clean Ta(110), surface Ta atom (bonded to 10 Ta, and to Cl of the adsorbate; 0.1 Å above the adsorbate-free surface's top heavy atom; one of 4 alike) beside reacted BCl3 (split into BCl (on Ta) and 2 × Cl (on Ta)), adsorbate coverage of 0.81 per nm² by PBEsol ΔSCF on r²SCAN+rVV10 geometries (remark: its lab check passed, but had no case like this; other products may be lower) => binding energy of the Ta 4f7/2 photoemission line (zero at the Fermi level, calibrated using one measured line) 22.03 eV, ΔBE(Ta 4f7/2) vs. the substrate peak 0.47 eV